DFT results

The (110) surface plane of Be2TeSe (space group P-4m2, No. 115) (half a plane of Be termination above TeSe) was studied in r2SCAN, where its γ_surf equals 0.73 J/m^2.